Simulation summary

crystal & symmetry & method & remark & magnetic moment [μB per atom] \\
\hline
Sc₅HfN₄ & #12 & r2SCAN+rVV10 & - & 0.00 \\
Hg₄MnTe₄Se & #82 & DFT-PBEsol & - & 0.00 \\
SrNd₂BeO₅ & #33 & DFT (r2SCAN) & 4f moments left out & 0.00 \\
LiH₂SeI & #4 & optB86b-vdW & - & 0.00 \\
LiSr₂Rh & #160 & r2SCAN+rVV10 & - & 0.00 \\
Ba₄Co₃O₁₀ & #64 & DFT (r2SCAN) & the magnetic order is undecided & 0.00 \\
BaPd₂Al₃ & #191 & r2SCAN+rVV10 & - & 0.00 \\
Mg5CdO6 & C2/m & DFT (r2SCAN) & - & 0.00 \\
Sr3B2N4 & Pm-3m & DFT (r2SCAN) & - & 0.00 \\
TlNi₃O₆ & #12 & DFT (r2SCAN) & - & 0.00 \\
Y₂GaSn & #11 & r2SCAN+rVV10 & the magnetic order is undecided & 0.08 \\
KLiTiO₃ & #63 & DFT (r2SCAN) & - & 0.00 \\
DyCuPb & P63mc & DFT (r2SCAN) & 4f moments left out & 0.00 \\
Ti₅Sn₅O₁₄ & #1 & DFT-PBEsol & - & 0.00 \\
orthorhombic CaGeO₃ perovskite & - & hybrid DFT (HSE06) & - & 0.00 \\
BaIBr & #62 & r2SCAN+rVV10 & - & 0.00 \\
LiNi₃Ga & #62 & DFT (r2SCAN) & the magnetic order is undecided & 0.05 \\
CaCuF₅ & #15 & DFT (r2SCAN) & - & 0.00 \\
Ru₂Pt₃ & #139 & DFT (r2SCAN) & - & 0.00 \\
MnSc₂₄Se₂₄S₂₃ & #1 & DFT (r2SCAN) & the magnetic order is undecided & 0.07 \\
HoZr₃Ir₂ & #227 & DFT (r2SCAN) & 4f moments left out & 0.00 \\
MnNb₂Te₆ & #12 & r2SCAN+rVV10 & - & 0.00 \\
FeO & #15 & r2SCAN+U & - & 0.00 \\
CsCdInF₆ & #74 & DFT (r2SCAN) & - & 0.00 \\